Relaxed structures from a DFT study of Te on Sb's site in GaSb (F-43m)

They can include metastable forms and reference structures, such as a clean host or a free molecule. Learned potentials proposed many of the starting structures, and made any amorphous part.

A periodic cell (Ga128Sb127Te, charge +1), relaxed in HSE06:
256
Lattice="-12.2812 12.2812 12.2812 12.2812 -12.2812 12.2812 12.2812 12.2812 -12.2812" pbc="T T T"
Sb 10.746 10.746 -10.746
Ga 9.21 9.213 -9.21
Ga 9.207 15.343 -9.207
Sb 10.745 7.679 -7.674
Sb 7.674 10.746 -7.674
Sb 10.746 13.813 -7.674
Sb 7.675 16.882 -7.675
Ga 9.213 6.144 -6.139
Ga 15.354 6.144 -6.137
Ga 6.14 9.209 -6.14
Ga 12.281 9.213 -6.139
Ga 9.21 12.279 -6.139
Ga 6.137 15.348 -6.137
Sb 4.605 4.605 -4.605
Sb 10.745 4.605 -4.605
Sb 16.886 4.606 -4.605
Sb 7.676 7.676 -4.605
Sb 13.815 7.676 -4.605
Sb 4.605 10.747 -4.605
Sb 10.745 10.746 -4.605
Sb 7.676 13.816 -4.605
Sb 4.605 16.886 -4.605
Ga 9.213 3.071 -3.067
Ga 15.354 3.073 -3.066
Ga 6.143 6.138 -3.072
Ga 12.282 6.141 -3.07
Ga 3.075 9.202 -3.075
Ga 9.212 9.21 -3.071
Ga 6.143 12.279 -3.07
Ga 3.07 15.352 -3.07
Ga 6.137 18.419 -3.067
Sb 4.605 1.535 -1.534
Sb 10.745 1.536 -1.531
Sb 16.886 1.535 -1.534
Sb 1.535 4.601 -1.535
Sb 7.676 4.606 -1.534
Sb 13.815 4.605 -1.534
Sb 19.953 4.6 -1.538
Sb 4.609 7.675 -1.535
Sb 10.746 7.675 -1.536
Sb 16.881 7.673 -1.538
Sb 7.678 10.746 -1.536
Sb 13.813 10.746 -1.536
Sb 1.545 10.766 -1.545
Sb 4.61 13.82 -1.538
Sb 1.538 16.892 -1.538
Ga 0.062 9.148 -0.062
Ga 3.071 -0.002 0
Ga 9.21 0 0.002
Ga 15.352 0.001 0.003
Ga 21.491 -0.002 0
Ga 0.003 3.062 -0.002
Ga 6.14 3.07 -0.001
Ga 12.281 3.071 0.002
Ga 18.42 3.067 0.003
Ga 3.075 6.135 -0.008
Ga 9.213 6.14 0
Ga 15.348 6.14 0.003
Ga 6.149 9.208 -0.002
Ga 12.279 9.211 0
Ga 3.09 12.28 0.002
Ga 9.212 12.282 0
Ga -0.002 15.372 0.002
Ga 6.143 15.352 0.003
Ga 3.071 18.425 0.003
Ga 0 21.494 0
Sb 4.605 -1.535 1.536
Sb 10.746 -1.535 1.536
Sb 16.886 -1.535 1.536
Sb 1.536 1.532 1.536
Sb 7.674 1.536 1.535
Sb 13.817 1.536 1.536
Sb 19.955 1.532 1.535
Sb -1.536 4.593 1.536
Sb 4.605 4.606 1.537
Sb 10.746 4.605 1.536
Sb 16.886 4.606 1.535
Sb 7.679 7.675 1.536
Sb 13.813 7.675 1.535
Te -1.535 10.746 1.536
Sb 4.617 10.746 1.536
Sb 10.746 10.746 1.536
Sb 1.544 13.826 1.517
Sb 7.679 13.818 1.536
Sb -1.536 16.899 1.536
Sb 4.605 16.886 1.535
Sb 1.536 19.96 1.535
Sb 1.545 7.666 1.555
Ga 3.07 -3.068 3.072
Ga 9.21 -3.071 3.069
Ga 15.352 -3.071 3.069
Ga 0 -0.002 3.071
Ga 6.139 0.001 3.069
Ga 12.281 0 3.069
Ga 18.42 -0.002 3.072
Ga 3.071 3.067 3.069
Ga 9.21 3.071 3.069
Ga 15.351 3.07 3.073
Ga -0.002 6.12 3.07
Ga 6.143 6.14 3.068
Ga 12.279 6.14 3.072
Ga 18.416 6.135 3.08
Ga -3.132 9.149 3.132
Ga 3.09 9.212 3.07
Ga 9.212 9.211 3.071
Ga 15.343 9.208 3.074
Ga 0.061 12.343 3.133
Ga 6.149 12.284 3.074
Ga -3.07 15.372 3.07
Ga 3.075 15.357 3.08
Ga 0.002 18.43 3.074
Sb 4.605 -4.605 4.605
Sb 16.886 -4.605 4.605
Sb 1.536 -1.535 4.607
Sb 7.674 -1.535 4.603
Sb 13.817 -1.535 4.603
Sb 4.605 1.535 4.605
Sb 10.746 1.536 4.603
Sb 16.886 1.535 4.605
Sb 1.538 4.6 4.609
Sb 7.676 4.605 4.605
Sb 13.815 4.606 4.605
Sb -1.516 7.666 4.616
Sb 4.61 7.673 4.609
Sb 10.745 7.675 4.607
Sb 16.882 7.675 4.606
Sb 1.545 10.727 4.616
Sb 7.679 10.746 4.607
Sb 13.813 10.746 4.607
Sb -4.616 10.765 4.616
Sb -1.555 13.826 4.616
Sb 4.609 13.817 4.606
Sb -4.609 16.892 4.609
Sb 1.535 16.891 4.606
Ga 6.139 -3.068 6.138
Ga 12.284 -3.073 6.133
Ga 3.07 0.002 6.141
Ga 9.207 0.003 6.133
Ga 15.352 -0.002 6.138
Ga -0.003 3.067 6.142
Ga 6.138 3.073 6.138
Ga 12.278 3.071 6.138
Ga -3.08 6.135 6.146
Ga 3.07 6.141 6.141
Ga 9.208 6.141 6.141
Ga 15.348 6.138 6.144
Ga -6.146 9.202 6.146
Ga 6.143 9.213 6.142
Ga 12.279 9.21 6.142
Ga 3.075 12.29 6.146
Ga 9.213 12.282 6.142
Ga -6.141 15.351 6.141
Ga 0.009 15.357 6.146
Ga 6.143 15.354 6.144
Ga -0.002 9.212 6.161
Ga -3.069 12.28 6.161
Sb 10.745 -7.676 7.677
Sb 7.672 -4.608 7.671
Sb 13.817 -4.606 7.672
Sb 4.605 -1.536 7.677
Sb 10.746 -1.535 7.664
Sb 1.534 1.535 7.677
Sb 7.675 1.536 7.672
Sb 13.819 1.538 7.671
Sb -1.535 4.606 7.676
Sb 4.605 4.606 7.676
Sb 10.746 4.605 7.677
Sb -4.606 7.675 7.68
Sb 1.538 7.673 7.681
Sb 7.676 7.676 7.677
Sb 13.815 7.676 7.676
Sb -7.676 10.747 7.676
Sb -1.536 10.746 7.689
Sb 4.605 10.745 7.676
Sb 10.746 10.746 7.676
Sb -4.609 13.819 7.681
Sb 1.535 13.817 7.68
Sb 7.676 13.816 7.676
Ga 6.14 -6.141 9.211
Ga 12.29 -6.146 9.206
Ga 3.067 -3.068 9.211
Ga 9.211 -3.069 9.191
Ga -0.003 0.001 9.211
Ga 6.135 0.009 9.206
Ga 12.279 -0.001 9.191
Ga -3.073 3.07 9.211
Ga 3.067 3.073 9.209
Ga 9.201 3.075 9.206
Ga -0.003 6.14 9.215
Ga 6.137 6.144 9.209
Ga 12.278 6.144 9.211
Ga -9.211 9.209 9.211
Ga -3.074 9.208 9.22
Ga 3.071 9.213 9.215
Ga 9.21 9.213 9.211
Ga -6.142 12.279 9.214
Ga 0.003 12.284 9.22
Ga 6.14 12.283 9.211
Ga -9.209 15.348 9.209
Sb 10.726 -4.615 10.737
Sb 7.666 -1.554 10.737
Sb -1.536 1.536 10.745
Sb 4.601 1.536 10.746
Sb 10.765 1.545 10.737
Sb -4.605 4.606 10.747
Sb 1.534 4.605 10.747
Sb 7.675 4.61 10.746
Sb -7.676 7.676 10.747
Sb -1.535 7.675 10.75
Sb 4.605 7.676 10.747
Sb 10.746 7.679 10.746
Sb -10.745 10.746 10.745
Sb -4.607 10.746 10.75
Sb 1.536 10.746 10.75
Sb 7.674 10.747 10.745
Sb 10.745 13.813 10.745
Ga 9.149 0.061 12.221
Ga 9.212 -6.161 12.283
Ga 6.12 -3.069 12.283
Ga 3.061 0.003 12.279
Ga -0.003 3.071 12.281
Ga 6.135 3.076 12.273
Ga -3.072 6.14 12.284
Ga 3.07 6.141 12.28
Ga 9.207 6.149 12.279
Ga -6.142 9.21 12.284
Ga 0 9.21 12.284
Ga 6.139 9.213 12.281
Sb 7.665 -4.615 13.798
Sb 4.593 -1.535 13.817
Sb 1.531 1.536 13.817
Sb 7.666 1.545 13.836
Sb -1.536 4.606 13.817
Sb 4.605 4.605 13.818
Sb -4.607 7.675 13.817
Sb 1.536 7.675 13.817
Sb 7.674 7.679 13.817
Ga 3.067 3.071 15.35
Ga 0 6.14 15.35
Ga 6.139 6.144 15.35
Ga -0.002 0 15.352
Ga 6.12 -0.001 15.351
Ga -3.068 3.071 15.353
Ga -6.141 6.14 15.354
Sb -1.535 1.536 16.888
Sb 4.6 1.538 16.89
Sb -4.605 4.605 16.887
Sb 1.534 4.606 16.887
Sb -1.536 7.675 16.884
Ga 3.067 -0.002 18.423
Ga 0.002 3.07 18.422
Ga -3.068 6.14 18.419
Ga 3.073 6.138 18.419
Sb 1.534 1.535 19.958
Ga 0.001 -0.002 21.492
Ga -3.068 3.067 21.492

A periodic cell (Ga128Sb127Te, charge +1), relaxed in DD-r2SCAN (6.5% exact exchange):
256
Lattice="-12.2437 12.2437 12.2437 12.2437 -12.2437 12.2437 12.2437 12.2437 -12.2437" pbc="T T T"
Sb 10.713 10.714 -10.713
Ga 9.182 9.185 -9.182
Ga 9.179 15.296 -9.18
Sb 10.712 7.656 -7.651
Sb 7.651 10.713 -7.651
Sb 10.713 13.771 -7.651
Sb 7.651 16.831 -7.652
Ga 9.184 6.125 -6.121
Ga 15.306 6.125 -6.119
Ga 6.121 9.181 -6.122
Ga 12.243 9.185 -6.121
Ga 9.181 12.242 -6.121
Ga 6.118 15.301 -6.119
Sb 4.591 4.591 -4.592
Sb 10.712 4.591 -4.592
Sb 16.835 4.592 -4.591
Sb 7.652 7.653 -4.591
Sb 13.773 7.653 -4.592
Sb 4.591 10.714 -4.591
Sb 10.712 10.714 -4.591
Sb 7.652 13.774 -4.591
Sb 4.59 16.835 -4.591
Ga 9.184 3.061 -3.058
Ga 15.307 3.064 -3.058
Ga 6.125 6.119 -3.064
Ga 12.245 6.122 -3.061
Ga 3.066 9.174 -3.066
Ga 9.184 9.182 -3.062
Ga 6.124 12.242 -3.061
Ga 3.06 15.305 -3.06
Ga 9.18 15.305 -3.061
Ga 6.118 18.363 -3.057
Sb 4.59 1.53 -1.53
Sb 10.712 1.531 -1.527
Sb 16.834 1.53 -1.53
Sb 1.53 4.587 -1.531
Sb 7.652 4.592 -1.53
Sb 13.773 4.591 -1.53
Sb 19.892 4.586 -1.534
Sb 16.829 7.649 -1.533
Sb 4.595 7.652 -1.531
Sb 10.713 7.651 -1.532
Sb 1.54 10.733 -1.54
Sb 7.655 10.714 -1.531
Sb 13.77 10.713 -1.531
Sb 4.596 13.777 -1.533
Sb 1.533 16.84 -1.533
Ga 0.062 9.12 -0.062
Ga 9.182 0 0.002
Ga 15.305 0.001 0.002
Ga 21.425 -0.002 0
Ga 0.002 3.052 -0.003
Ga 6.121 3.061 -0.002
Ga 12.244 3.062 0.002
Ga 18.364 3.058 0.002
Ga 3.066 6.116 -0.009
Ga 9.184 6.121 -0.001
Ga 15.301 6.121 0.002
Ga 6.13 9.18 -0.003
Ga 12.241 9.182 0
Ga 3.08 12.243 0.002
Ga 9.184 12.244 0
Ga -0.002 15.325 0.001
Ga 6.124 15.306 0.003
Ga 3.061 18.369 0.003
Ga 0 21.429 0
Sb 4.591 -1.53 1.531
Sb 10.713 -1.531 1.531
Sb 16.834 -1.53 1.531
Sb 1.531 1.527 1.531
Sb 7.651 1.531 1.53
Sb 13.774 1.532 1.531
Sb 19.894 1.527 1.53
Sb -1.531 4.579 1.53
Sb 4.591 4.591 1.532
Sb 10.713 4.591 1.53
Sb 16.834 4.592 1.53
Sb 1.54 7.642 1.55
Sb 7.655 7.651 1.531
Sb 13.77 7.651 1.53
Te -1.531 10.712 1.53
Sb 4.603 10.713 1.531
Sb 10.712 10.713 1.53
Sb 1.539 13.784 1.512
Sb 7.655 13.775 1.531
Sb -1.531 16.847 1.531
Sb 4.59 16.835 1.53
Sb 1.531 19.899 1.531
Ga 3.061 -3.059 3.062
Ga 9.182 -3.061 3.06
Ga 15.305 -3.062 3.059
Ga 0 -0.002 3.062
Ga 6.12 0.001 3.059
Ga 12.243 0 3.059
Ga 18.364 -0.002 3.062
Ga 3.061 3.058 3.059
Ga 9.181 3.061 3.059
Ga 15.304 3.061 3.063
Ga -0.002 6.102 3.06
Ga 6.124 6.121 3.059
Ga 12.241 6.121 3.062
Ga 18.36 6.116 3.07
Ga -3.123 9.121 3.122
Ga 3.081 9.184 3.06
Ga 9.184 9.182 3.061
Ga 15.295 9.18 3.064
Ga 6.13 12.247 3.064
Ga 0.061 12.305 3.123
Ga -3.06 15.325 3.06
Ga 3.065 15.31 3.07
Ga 0.002 18.374 3.064
Sb 4.59 -4.591 4.591
Sb 16.834 -4.591 4.591
Sb 1.531 -1.53 4.593
Sb 7.651 -1.531 4.589
Sb 13.775 -1.53 4.588
Sb 4.591 1.53 4.591
Sb 10.713 1.531 4.589
Sb 16.835 1.53 4.591
Sb 1.533 4.586 4.595
Sb 7.652 4.591 4.591
Sb 13.773 4.592 4.591
Sb -1.512 7.642 4.601
Sb 4.596 7.649 4.595
Sb 10.712 7.651 4.593
Sb 16.83 7.652 4.592
Sb -4.602 10.732 4.601
Sb 1.54 10.694 4.601
Sb 7.655 10.713 4.593
Sb 13.77 10.713 4.592
Sb -1.55 13.784 4.601
Sb 4.595 13.775 4.592
Sb -4.595 16.84 4.595
Sb 1.53 16.839 4.592
Ga 6.12 -3.059 6.119
Ga 12.246 -3.064 6.114
Ga 3.06 0.002 6.122
Ga 9.179 0.003 6.114
Ga 15.305 -0.002 6.119
Ga -0.003 3.058 6.123
Ga 6.119 3.064 6.119
Ga 12.241 3.062 6.119
Ga -3.071 6.117 6.127
Ga 3.06 6.122 6.122
Ga 9.18 6.122 6.122
Ga 15.301 6.119 6.125
Ga -6.128 9.173 6.127
Ga -0.002 9.184 6.142
Ga 6.124 9.185 6.123
Ga 12.241 9.182 6.123
Ga -3.06 12.242 6.142
Ga 9.184 12.244 6.123
Ga 3.065 12.252 6.127
Ga -6.122 15.304 6.122
Ga 0.008 15.309 6.127
Ga 6.124 15.307 6.125
Sb 7.649 -4.594 7.647
Sb 13.774 -4.592 7.648
Sb 10.713 -1.531 7.641
Sb 7.651 1.531 7.649
Sb 13.777 1.534 7.648
Sb 10.712 -7.652 7.653
Sb 4.591 -1.531 7.653
Sb 1.529 1.53 7.653
Sb -1.53 4.592 7.653
Sb 4.591 4.592 7.652
Sb 10.713 4.591 7.653
Sb 1.533 7.649 7.658
Sb -4.593 7.652 7.657
Sb 7.652 7.653 7.653
Sb 13.773 7.653 7.652
Sb -7.653 10.714 7.652
Sb -1.531 10.713 7.665
Sb 4.591 10.712 7.652
Sb 10.713 10.713 7.652
Sb -4.595 13.777 7.657
Sb 1.53 13.774 7.657
Sb 7.652 13.774 7.652
Ga 6.121 -6.122 9.183
Ga 12.252 -6.127 9.177
Ga 3.057 -3.059 9.182
Ga 9.183 -3.06 9.163
Ga -0.003 0.001 9.182
Ga 6.116 0.009 9.178
Ga 12.242 -0.001 9.163
Ga 3.057 3.064 9.181
Ga 9.173 3.066 9.178
Ga -0.003 6.121 9.186
Ga 6.119 6.125 9.181
Ga 12.241 6.125 9.182
Ga -9.183 9.181 9.183
Ga -3.065 9.18 9.192
Ga 3.061 9.185 9.186
Ga 9.181 9.185 9.182
Ga -6.123 12.241 9.186
Ga 0.002 12.247 9.191
Ga 6.121 12.246 9.183
Ga -9.18 15.301 9.18
Sb 10.693 -4.602 10.703
Sb 7.642 -1.549 10.704
Sb -1.532 1.532 10.713
Sb 4.587 1.531 10.713
Sb 10.731 1.54 10.704
Sb -4.592 4.592 10.714
Sb 1.529 4.591 10.714
Sb 7.651 4.595 10.713
Sb -7.653 7.653 10.714
Sb -1.531 7.651 10.717
Sb 4.591 7.653 10.714
Sb 10.713 7.656 10.712
Sb -10.713 10.713 10.712
Sb -4.593 10.713 10.717
Sb 1.531 10.713 10.717
Sb 7.651 10.714 10.712
Sb 10.712 13.771 10.712
Ga 9.183 -6.142 12.245
Ga 6.101 -3.06 12.245
Ga 3.052 0.003 12.241
Ga 9.121 0.061 12.183
Ga -0.003 3.062 12.243
Ga 6.116 3.066 12.235
Ga -3.063 6.121 12.246
Ga 3.061 6.122 12.242
Ga 9.179 6.13 12.241
Ga -6.123 9.182 12.247
Ga 0 9.182 12.246
Ga 6.121 9.185 12.243
Ga -9.183 12.242 12.243
Sb 7.642 -4.602 13.755
Sb 4.578 -1.531 13.774
Sb 1.527 1.532 13.775
Sb 7.642 1.54 13.793
Sb -1.531 4.592 13.775
Sb 4.591 4.591 13.775
Sb -4.593 7.651 13.775
Sb 1.531 7.651 13.774
Sb 7.651 7.656 13.775
Ga -0.002 0 15.305
Ga 6.101 -0.001 15.303
Ga -3.059 3.062 15.306
Ga 3.057 3.062 15.303
Ga -6.123 6.122 15.307
Ga 0 6.121 15.303
Ga 6.121 6.125 15.303
Sb -1.531 1.531 16.836
Sb 4.586 1.533 16.838
Sb -4.592 4.591 16.835
Sb 1.529 4.592 16.835
Sb -1.531 7.651 16.832
Ga 3.057 -0.003 18.366
Ga 0.001 3.061 18.366
Ga -3.059 6.121 18.363
Ga 3.063 6.119 18.362
Sb 1.53 1.53 19.897
Ga 0 -0.002 21.426
Ga -3.059 3.058 21.426

A periodic cell (Ga128Sb127Te, charge +1), relaxed in r2SCAN:
256
Lattice="-12.2643 12.2643 12.2643 12.2643 -12.2643 12.2643 12.2643 12.2643 -12.2643" pbc="T T T"
Sb 10.731 10.732 -10.731
Ga 9.197 9.201 -9.198
Ga 9.195 15.322 -9.195
Sb 10.73 7.669 -7.664
Sb 7.663 10.731 -7.664
Sb 10.731 13.794 -7.664
Sb 7.664 16.859 -7.665
Ga 9.2 6.135 -6.131
Ga 15.332 6.135 -6.129
Ga 6.132 9.197 -6.132
Ga 12.264 9.201 -6.131
Ga 9.197 12.263 -6.131
Ga 6.129 15.327 -6.129
Sb 4.599 4.599 -4.599
Sb 10.73 4.599 -4.599
Sb 16.863 4.599 -4.599
Sb 7.665 7.666 -4.599
Sb 13.796 7.666 -4.599
Sb 4.598 10.732 -4.599
Sb 10.73 10.732 -4.599
Sb 7.665 13.797 -4.599
Sb 4.598 16.863 -4.599
Ga 9.2 3.067 -3.063
Ga 15.332 3.069 -3.063
Ga 6.135 6.129 -3.069
Ga 12.265 6.132 -3.066
Ga 3.071 9.189 -3.071
Ga 9.2 9.198 -3.067
Ga 6.134 12.262 -3.067
Ga 3.065 15.331 -3.066
Ga 9.195 15.331 -3.066
Ga 6.128 18.394 -3.062
Sb 4.598 1.532 -1.532
Sb 10.73 1.534 -1.53
Sb 16.862 1.532 -1.533
Sb 1.533 4.595 -1.534
Sb 7.665 4.599 -1.532
Sb 13.796 4.599 -1.533
Sb 19.926 4.594 -1.536
Sb 4.603 7.665 -1.533
Sb 10.731 7.664 -1.534
Sb 16.858 7.662 -1.536
Sb 7.668 10.732 -1.534
Sb 13.793 10.731 -1.534
Sb 1.542 10.751 -1.543
Sb 4.603 13.801 -1.536
Sb 1.535 16.869 -1.536
Ga 0.062 9.135 -0.063
Ga 9.197 0 0.002
Ga 15.33 0.001 0.002
Ga 21.462 -0.001 0
Ga 0.003 3.058 -0.003
Ga 6.132 3.066 -0.002
Ga 12.264 3.067 0.002
Ga 18.395 3.063 0.002
Ga 3.071 6.127 -0.009
Ga 9.2 6.131 -0.001
Ga 15.326 6.131 0.002
Ga 6.14 9.195 -0.003
Ga 12.262 9.198 0
Ga 3.086 12.263 0.002
Ga 9.199 12.265 0
Ga 6.134 15.331 0.003
Ga -0.002 15.351 0.002
Ga 3.066 18.4 0.003
Ga 0 21.465 0
Sb 4.598 -1.533 1.534
Sb 10.73 -1.533 1.533
Sb 16.863 -1.533 1.533
Sb 1.534 1.53 1.534
Sb 7.663 1.534 1.533
Sb 13.798 1.534 1.533
Sb 19.928 1.53 1.533
Sb -1.534 4.587 1.533
Sb 4.598 4.599 1.534
Sb 10.731 4.599 1.533
Sb 16.863 4.599 1.532
Sb 7.668 7.664 1.533
Sb 13.793 7.664 1.533
Te -1.533 10.73 1.533
Sb 4.611 10.731 1.533
Sb 10.731 10.731 1.533
Sb 1.542 13.807 1.514
Sb 7.668 13.799 1.533
Sb -1.534 16.876 1.533
Sb 4.598 16.863 1.533
Sb 1.533 19.933 1.533
Sb 1.543 7.655 1.552
Ga 3.066 -3.064 3.067
Ga 9.197 -3.066 3.065
Ga 0 -0.001 3.067
Ga 6.131 0.001 3.064
Ga 12.264 0 3.065
Ga 18.395 -0.002 3.067
Ga 3.066 3.063 3.064
Ga 9.197 3.067 3.064
Ga 15.329 3.066 3.068
Ga -0.002 6.112 3.065
Ga 6.135 6.131 3.064
Ga 12.262 6.131 3.067
Ga 18.391 6.127 3.075
Ga -3.128 9.136 3.128
Ga 3.086 9.199 3.065
Ga 9.2 9.198 3.067
Ga 15.321 9.195 3.069
Ga 0.061 12.325 3.128
Ga 6.14 12.267 3.069
Ga 3.07 15.336 3.075
Ga -3.066 15.35 3.065
Ga 0.002 18.405 3.069
Sb 4.598 -4.598 4.599
Sb 16.863 -4.598 4.599
Sb 1.533 -1.532 4.601
Sb 7.663 -1.533 4.596
Sb 13.798 -1.533 4.596
Sb 4.599 1.532 4.599
Sb 10.731 1.534 4.596
Sb 16.863 1.533 4.599
Sb 1.535 4.594 4.603
Sb 7.665 4.599 4.599
Sb 13.796 4.599 4.599
Sb -1.515 7.655 4.609
Sb 4.604 7.662 4.602
Sb 10.73 7.664 4.601
Sb 16.859 7.664 4.599
Sb -4.61 10.75 4.609
Sb 1.542 10.712 4.609
Sb 7.668 10.731 4.6
Sb 13.793 10.731 4.6
Sb -1.553 13.807 4.609
Sb 4.602 13.798 4.6
Sb -4.603 16.869 4.602
Sb 1.533 16.868 4.6
Ga 6.131 -3.064 6.13
Ga 12.267 -3.069 6.124
Ga 3.065 0.002 6.133
Ga 9.195 0.003 6.124
Ga 15.331 -0.002 6.129
Ga -0.003 3.063 6.133
Ga 6.129 3.069 6.129
Ga 12.262 3.067 6.13
Ga -3.076 6.127 6.138
Ga 3.066 6.132 6.133
Ga 9.196 6.132 6.132
Ga 15.326 6.129 6.135
Ga -6.138 9.189 6.137
Ga 6.135 9.2 6.133
Ga 12.262 9.197 6.133
Ga 3.071 12.273 6.138
Ga 9.2 12.265 6.133
Ga -6.133 15.33 6.132
Ga 0.008 15.335 6.137
Ga 6.135 15.333 6.135
Ga -0.002 9.199 6.153
Ga -3.066 12.263 6.152
Sb 10.73 -7.665 7.665
Sb 7.662 -4.602 7.66
Sb 13.798 -4.6 7.661
Sb 4.599 -1.534 7.666
Sb 10.731 -1.533 7.653
Sb 1.532 1.533 7.666
Sb 7.664 1.534 7.662
Sb 13.8 1.536 7.661
Sb -1.533 4.6 7.665
Sb 4.598 4.599 7.665
Sb 10.732 4.599 7.666
Sb -4.6 7.665 7.67
Sb 1.535 7.662 7.671
Sb 7.665 7.666 7.666
Sb 13.796 7.666 7.665
Sb -7.665 10.732 7.665
Sb -1.534 10.731 7.678
Sb 4.598 10.73 7.665
Sb 10.731 10.731 7.665
Sb -4.603 13.8 7.67
Sb 1.533 13.797 7.669
Sb 7.665 13.797 7.665
Ga 6.131 -6.132 9.198
Ga 12.273 -6.137 9.193
Ga 3.062 -3.064 9.198
Ga 9.199 -3.065 9.179
Ga -0.003 0.001 9.198
Ga 6.126 0.009 9.194
Ga 12.262 -0.001 9.179
Ga 3.062 3.069 9.196
Ga 9.189 3.071 9.193
Ga -0.003 6.132 9.202
Ga 6.129 6.135 9.196
Ga 12.261 6.135 9.198
Ga -9.199 9.196 9.199
Ga -3.07 9.195 9.207
Ga 3.066 9.201 9.202
Ga 9.197 9.2 9.198
Ga -6.134 12.262 9.201
Ga 0.002 12.267 9.207
Ga 6.132 12.266 9.198
Ga -9.196 15.327 9.196
Sb 10.711 -4.609 10.721
Sb 7.655 -1.552 10.722
Sb -1.534 1.535 10.731
Sb 4.594 1.534 10.731
Sb 10.75 1.543 10.722
Sb -4.599 4.6 10.732
Sb 1.532 4.599 10.732
Sb 7.664 4.603 10.731
Sb -7.666 7.666 10.732
Sb -1.534 7.664 10.735
Sb 4.599 7.666 10.732
Sb 10.731 7.669 10.73
Sb -10.731 10.731 10.73
Sb -4.601 10.731 10.735
Sb 1.533 10.731 10.735
Sb 7.664 10.732 10.73
Sb 10.731 13.794 10.73
Ga 9.137 0.061 12.204
Ga 9.199 -6.153 12.266
Ga 6.111 -3.065 12.266
Ga 3.057 0.003 12.262
Ga -0.003 3.067 12.264
Ga 6.127 3.071 12.256
Ga -3.068 6.132 12.267
Ga 3.066 6.132 12.263
Ga 9.195 6.141 12.262
Ga -6.134 9.198 12.267
Ga 0 9.198 12.266
Ga 6.131 9.201 12.264
Ga -9.198 12.262 12.264
Sb 7.655 -4.609 13.778
Sb 4.586 -1.533 13.798
Sb 1.529 1.534 13.798
Sb 7.655 1.543 13.816
Sb -1.534 4.599 13.798
Sb 4.599 4.599 13.799
Sb -4.601 7.664 13.798
Sb 1.534 7.664 13.797
Sb 7.664 7.669 13.798
Ga -0.002 0 15.331
Ga 6.112 -0.001 15.329
Ga -3.064 3.067 15.332
Ga 3.062 3.067 15.328
Ga -6.133 6.132 15.333
Ga 0 6.132 15.329
Ga 6.131 6.135 15.329
Ga 3.066 9.198 15.328
Sb -1.533 1.534 16.865
Sb 4.593 1.536 16.867
Sb -4.599 4.599 16.863
Sb 1.532 4.6 16.863
Sb -1.534 7.664 16.861
Ga 3.062 -0.003 18.397
Ga 0.001 3.066 18.397
Ga -3.065 6.131 18.394
Ga 3.068 6.129 18.393
Sb 1.532 1.532 19.93
Ga 0 -0.002 21.462
Ga -3.064 3.063 21.462
